Simulation summary

ZrSnSSe3 in P3m1, trigonal (+2.4% biaxial strain in the (0001) plane) was studied in r2SCAN+D3(BJ), where its electron effective mass m* equals 0.46 m0.
Within PBE+D3(BJ), In4Se3S in P3m1, trigonal is found to have an electron effective mass m* of 0.09 m0.
Within PBEsol, ZrGeSiO6 in P2, monoclinic is found to have an electron effective mass m* of 0.74 m0.
CsRbF2 in P4/mmm, tetragonal was studied in PBE, where its electron effective mass m* equals 0.43 m0.
WCrO6 in P21/m (+3% biaxial strain in the (001) plane, other dimensions held) was studied in rev-vdW-DF2, where its electron effective mass m* equals 1.50 m0.
Li2BaTa2O7 in I4/mmm, tetragonal (+1.5% uniaxial strain along [110]) was studied in PBEsol, where its electron effective mass m* equals 0.42 m0.
Sr2SnTiO6 in Pmm2, orthorhombic was studied in PBEsol (remark: doubtful), where its electron effective mass m* equals 1.05 m0.
InGaAl4P6 in C222, orthorhombic (-0.75% uniaxial strain along [010]) was studied in PBEsol (remark: doubtful), where its electron effective mass m* equals 0.35 m0.